* CaZn2AlSi, (100) film, about 12 Å thick ({100} on the underlying tetragonal axes), with Sr for the outermost Ca: PBEsol average nearest-neighbor distance 2.595 Å, thickness t measured between outermost atomic centres 10.48 Å, d_NN between a substituted site and the rest of the film 3.185 Å
* 1T-platinum diselenide, free-standing 2D crystal, 1L: rev-vdW-DF2 average nearest-neighbor distance 2.523 Å, thickness t measured between outermost atomic centres 2.660 Å, cell parameter a 3.714 Å
* SrCaAu2Ga2 [P-3m1], (11-20) surface, 9.1 Å film: r2SCAN average nearest-neighbor distance 2.759 Å, film thickness measured between the outermost atomic centers 7.379 Å, smallest interatomic separation 2.590 Å
* (11-20)-oriented BaSrCuGe surface [R3m], 6.5 Å thick film: r2SCAN average nearest-neighbor distance 2.783 Å, film thickness measured between the outermost atomic centers 4.738 Å, smallest interatomic separation 2.377 Å
* (100)-oriented TaNi4Ga surface [C2/m], 6.4 Å thick film: r2SCAN average nearest-neighbor distance 2.470 Å, film thickness measured between the outermost atomic centers 4.477 Å, smallest interatomic separation 2.421 Å
* (001)-oriented TiPdSi surface [Pnma], 7.4 Å thick film: r2SCAN average nearest-neighbor distance 2.478 Å, film thickness measured between the outermost atomic centers 5.853 Å, smallest interatomic separation 2.397 Å
* Ni2PtF8 [C2/m], (001) surface, 8.3 Å film: HSE06 (remark: not the ground state) average nearest-neighbor distance 1.937 Å, film thickness measured between the outermost atomic centers 6.778 Å, smallest interatomic separation 1.896 Å
* (001)-oriented Mg6Pt5Ag surface [P2/m], 6.8 Å thick film: r2SCAN average nearest-neighbor distance 2.687 Å, film thickness measured between the outermost atomic centers 4.833 Å, smallest interatomic separation 2.611 Å